{"compound": "D022 VAl3", "space_group": "I4/mmm", "system": "Be substituting for Al (site 2 of 2), 1 in 27", "method": "DFT (r2SCAN)", "density of states within about 0.4 eV of the Fermi energy [states/eV per atom]": 0.293}
{"compound": "tetragonal Nb₅Mn₄Ru", "space_group": "P4/mmm", "method": "DFT (r2SCAN)", "density of states within about 0.4 eV of the Fermi energy [states/eV per atom]": 0.497}
{"compound": "ZrTi3V2C6", "space_group": "C2/m", "system": "Fe substituting for V, 1 in 6", "method": "DFT (r2SCAN)", "density of states within about 0.4 eV of the Fermi energy [states/eV per atom]": 0.350, "spin polarisation in the vicinity of the Fermi level [%]": -4.19, "largest on-site spin moment [μB]": 2.064}
{"compound": "orthorhombic Ca₂Ni₄AlSi₃", "space_group": "C222", "system": "lead on the silicon site (4-fold site), 1-in-9 replacement", "method": "HISS", "remark": "doubtful: this method may have relaxed the cell to another structure than the given one", "density of states within about 0.4 eV of the Fermi energy [states/eV per atom]": 0.384}
{"compound": "ε-tantalum nitride", "space_group": "P-62m", "system": "cobalt on the tantalum site (6-fold site), 1-in-18 replacement", "method": "HSE12s", "density of states within about 0.4 eV of the Fermi energy [states/eV per atom]": 0.110}
{"compound": "tetragonal NiAl₅", "space_group": "I4/mcm", "system": "tin on the aluminum site (10-fold site), 1-in-40 replacement", "method": "DFT (r2SCAN)", "density of states within about 0.4 eV of the Fermi energy [states/eV per atom]": 0.268}
{"compound": "CoAl2", "space_group": "P4/mmm", "system": "Ge substituting for Al, 1 in 16", "method": "DFT (r2SCAN)", "density of states within about 0.4 eV of the Fermi energy [states/eV per atom]": 0.424}
{"compound": "monoclinic Sn₂Si₅C", "space_group": "Pm", "system": "neutral tin antisite on the silicon site (site 4 of 5), periodic cell with 32 atoms", "method": "DFT (r2SCAN)", "density of states within about 0.4 eV of the Fermi energy [states/eV per atom]": 0.211}
{"compound": "hexagonal Pt₃Pd₃Zn", "space_group": "P6₃/m", "system": "neutral platinum antisite on the zinc site, periodic cell with 28 atoms", "method": "DFT (r2SCAN)", "density of states within about 0.4 eV of the Fermi energy [states/eV per atom]": 1.292}
{"compound": "rock-salt gallium telluride", "space_group": "Fm-3m", "method": "HSE12s", "density of states within about 0.4 eV of the Fermi energy [states/eV per atom]": 0.348}
{"compound": "trigonal Ba₃Sc₂NbO₉", "space_group": "P-3m1", "system": "neutral niobium antisite on the scandium site, periodic cell with 30 atoms", "method": "DFT (PBEsol)", "density of states within about 0.4 eV of the Fermi energy [states/eV per atom]": 0.000}
{"compound": "hexagonal HfNi₆Si₄", "space_group": "P-6m2", "system": "neutral nickel vacancy (11-fold site), periodic cell with 33 atoms", "method": "r²SCAN+rVV10", "remark": "doubtful: the average over energy may be far from the value at the Fermi level itself, and can even change the other way", "density of states within about 0.4 eV of the Fermi energy [states/eV per atom]": 0.463}